Calculated properties

Task: estimate the rev-vdW-DF2 result for Zr(CH3)2Cp adsorbed on Si-terminated ZrSi2(021) (axes c < a < b).
Answer: minimum bond length from adsorbed-species zirconium to surface silicon 2.71 Å, shortest bond between an Zr atom of the adsorbate and an Zr atom of the surface 3.55 Å, minimum bond length from adsorbed-species carbon to surface silicon 1.98 Å, minimum bond length from adsorbed-species carbon to surface zirconium 2.79 Å, maximum Zr–C bond distance in the adsorbate 2.67 Å and d(Zr–H) in the adsorbate 2.26 Å